## subsurface N interstitial in Rh(100), the most weakly bound atom of an adsorbed layer of 10.4 N atoms/nm² (6 per cell), with the others left on the surface, most stable site 2.15 to 4.3 Å deep
rev-vdW-DF2 results
lowest of the three N normal-mode frequencies in a rigid host: 464 cm-1
middle of the three vibrational frequencies of N (host atoms fixed): 521 cm-1
N vib. freq. (fixed host, max. of 3 modes): 553 cm-1

## additional N atom in a-Ti35Al15N50, in one cell, at the most stable site, with nearby atoms Al 1.88, Ti 2.05, Ti 2.08, Ti 2.09, Ti 2.09 Å away
DFT-r2SCAN results
remark: a learned potential made the glass
lowest of the three normal-mode frequencies of nitrogen in a rigid host: 461 cm-1
N vibrational frequency (host atoms fixed, middle of three modes): 584 cm-1
ω_max of the three N vibrational modes in the frozen-host approximation: 689 cm-1